Simulation summary

HSE06 predicts that CaMg2Se2S [Imm2] (remark: doubtful: it includes the strain energy of another functional's geometry) has an energy of mixing from CaMg2S3 and CaMg2Se3 in the Immm structure of 9.293 meV/atom.